DFT results

formula; system; method; central atom–ligand distance d(Mn–Br) [angstrom]; angle between two Mn–Br bonds [deg]
gaseous MnBr2⁺; quintet, cation of: manganese dibromide; ωB97X-D3(BJ); 2.324; 82